DFT results

## BaHN in I4mm
TPSS results
volume per atom: 17.4 Å³ per atom

## PbCaF4 in I41/amd
LDA results
formation energy per atom: -3.61 eV per atom